Calculations on Mg at the Σ3 symmetric tilt boundary with (112) boundary plane and [1-10] tilt axis in fcc Rh (area per solute atom of 0.71 nm²) with PBEsol (remark: the same calculation in r2SCAN missed its lab check) yield an E_seg,min (from a bulk Rh substitutional site, negative if bound) of -0.23 eV. Calculations on Mg at the Rh/TiN coincidence phase boundary with (111) planes facing each other and Ti-terminated TiN (1 solute per 1.00 nm², 16:13 surface unit cell match, twist angle 13.9°, TiN strain -0.4% and -0.4%) with r²SCAN (remark: not checked against measurements; an idealized interface, with no sites tried inside the TiN) yield an E_seg,min (from a bulk Rh substitutional site, negative if bound) of -0.12 eV.